{"formula": "the sublimation In2(C4H7O3)2(Me)4(s) → In2(C4H7O3)2(Me)4(g) (C4H7O3 has SMILES COC(=O)C(C)[O-])", "case": "molecular crystal, space group P21", "xc": "rev-vdW-DF2", "remark": "this method missed its lab check on differences between like compounds; probably too high, as the crystal has no thermal expansion or disorder", "subl. entropy (298 K, 1 bar) [J/(mol K)]": 294}
{"formula": "a free-standing (100) film of 5 cation layers cut from antipolar orthorhombic (Pbca) HfO2", "case": "indexed on a 10.0 × 5.2 × 5.0 Å cell, bare", "xc": "r2SCAN+rVV10", "remark": "not checked against measurements; it may have no barrier to the lower form; only metastable", "γ_surf (mean of both faces) [J m⁻²]": 2.45, "energy with respect to the bulk monoclinic (P21/c) phase [meV per cation]": 829.5, "energy relative to the most stable structure found for this film [meV per cation]": 161, "abs. face-to-face vacuum-level offset [eV]": 0.23}
{"formula": "Br-substituted rutile GeO2(110) (initially bare, 1.9 O/nm² replaced, 2 Br per O)", "case": "removal of one surface atom as GeBr4(g), A = 1.07 nm² per surface cell", "xc": "HSE06//r2SCAN+rVV10", "remark": "not checked against measurements; an upper bound; sensitive to the slab's thickness", "ΔE_rem (minimum over sites found, any ligands supplied by the surface) [eV]": 1.45}
{"formula": "ordered Hf0.5Zr0.5O2", "sg": "Pc", "case": "F-Al pair (FO–AlZr), polar orthorhombic phase, Hf and Zr in alternate (001) planes, charge -1, spin 1/2, on the O site with 1 Hf and 2 Zr at a mean 2.11 Å, about C1 symmetry, nucleus: Zr with 6 O at 2.08 to 2.44 Å and 1 F at 2.47 Å, with the most spin", "xc": "r2SCAN on HSE06 geometries", "remark": "hardly checked against measurements for such a metal; the orbital term is left out, and may be large; the isotropic part lacks core polarization; in a test radical the isotropic part was over 25% off the all-electron value", "⁹¹Zr anisotropic hyperfine coupling constant b (A∥ = a + 2b) [MHz]": -10.7}
{"formula": "isolated slab with 6 metal-atom layers built from bulk P42/nmc HfO2 in the (101) orientation", "case": "indexed using lattice constants 3.6 × 3.6 × 5.2 Å, uncoated, 1 V_O and 1 Hf-site Mg per lateral cell of 45 Å², dopants confined to the second cation plane from the top", "xc": "r2SCAN+rVV10", "remark": "not checked against measurements; the doped film is only metastable", "average change in bond vectors upon doping, cation layer 1 counted from the surface near the dopants [angstrom]": 0.55, "average change in bond vectors upon doping, cation layer 2 counted from the surface near the dopants [angstrom]": 0.46, "average change in bond vectors upon doping, cation layer 3 counted from the surface near the dopants [angstrom]": 0.16, "average change in bond vectors upon doping, cation layer 4 counted from the surface near the dopants [angstrom]": 0.05, "average change in bond vectors upon doping, cation layer 5 counted from the surface near the dopants [angstrom]": 0.02, "average change in bond vectors upon doping, cation layer 6 counted from the surface near the dopants [angstrom]": 0.02}
{"formula": "adsorbate-free W(110)", "case": "O atom (bonded to O, and to W of the surface) of intact adsorbed O2, surface coverage 0.88 nm⁻²", "xc": "PBEsol ΔSCF on r2SCAN+rVV10 geometries", "remark": "its lab check passed, but had no case like this; at best metastable, as a reacted form is lower", "binding energy of the O 1s photoemission line (zero at the Fermi level, calibrated using one measured line) [eV]": 532.79}
{"formula": "bare β-Ga2O3(010)", "case": "ordered monolayer of the amine C12H27N (R-NH2 → RNH2*, R = dodecyl), 1.46 molecules/nm², 1 per cell", "xc": "optB88-vdW on rev-vdW-DF2 geometries", "remark": "this kind of calculation missed its lab check; such changes were mostly too negative", "ΔΦ (vacuum level shift, no band bending) [eV]": -0.93}
{"formula": "GeH(GeH3)(OH)-GeH3 germanium cluster model with its Ge-Ge bond oxidized by H2O2 and F⁻ in aqueous solution", "case": "explicit solvation +3 H2O, 1 M etchant, components pre-bound, alternative to the lowest path located, stepwise oxidation", "xc": "LC-ωPBE-D3(BJ)/SMD//B3LYP-D4", "remark": "this method missed its lab check; ωB97M-V's barriers for Ge and SiGe are far above those from measured etch rates", "ΔG‡ at 25 °C (maximum rise in G from the reactants or any prior minimum) [kJ mol⁻¹]": 178.8}
{"formula": "the aqueous cleavage of the Si-O bond of Si(CH3)(OH)2-OSiH3 (a cluster model of a low-k organosilicate) by HF", "case": "no further explicit waters, etchant at 1 mol/L, associative path", "xc": "ωB97M-V/SMD//B3LYP-D4", "remark": "this method missed its lab check", "ΔG‡ at 25 °C (maximum rise in G from the reactants or any prior minimum) [kJ mol⁻¹]": 96.6, "per-bond log10 TST rate (rate in s⁻¹) for 1 M etchant at T = 25 °C": -4.1, "log10 of the bimolecular Eyring rate constant per bond (L mol⁻¹ s⁻¹, 25 °C, dilute limit)": -4.1}
{"formula": "GaP (gallium phosphide)", "case": "H-vacancy pair (H_i–V_P), charge -1, spin 1/2, about Cs symmetry, nucleus: Ga with 4 P at 2.35 to 2.37 Å, 3.97 Å from the atom with the most spin", "xc": "HSE06", "remark": "the isotropic part lacks core polarization", "⁶⁹Ga A-tensor eigenvalue of least magnitude [MHz]": 131, "intermediate-magnitude principal value of the ⁶⁹Ga hyperfine tensor [MHz]": 133, "largest-magnitude principal value of the ⁶⁹Ga hyperfine tensor [MHz]": 153}
{"formula": "Si dangling bond (backed by two C and one O) with added H near the interface of SiO2 on 3C-SiC(001)", "case": "0.8 Å into the 3C-SiC from interface 2", "xc": "HISS", "remark": "one site in one model; a lower structure may be missing; the same calculation in HSE06 missed its lab check", "passivation reaction energy (negative if exothermic) exchanging atoms with H2 molecules (Fermi level at mid-gap of 3C-SiC) [eV]": -0.50}
{"formula": "bare Nb(110) substrate", "case": "ordered monolayer of the carboxylic acid C9H18O2 (R-COOH → RCOO* + ½ H2, R = octyl), 4.34 molecules/nm², 1 per cell", "xc": "r2SCAN+rVV10 on rev-vdW-DF2 geometries", "remark": "this kind of calculation missed its lab check; such changes were mostly too negative; a carboxylate has bent over, and binds through its carbon too", "Φ_coated − Φ_uncoated [eV]": -1.37}